DFT results

RPBE//rev-vdW-DF2 gives O$_{2}$ adsorbed on the (10-15) surface of Ru precovered with 1.2 chd per nm² (1.69 nm² cell, chd: 1,3-cyclohexadiene) (remark: the same calculation in rev-vdW-DF2 missed its lab check on clean surfaces; an adsorbed state may be short-lived; it may split as it lands; the clean surface's cell may differ in width) a coverage-induced change in adsorption energy from the clean surface (positive if weaker) of 0.31 eV.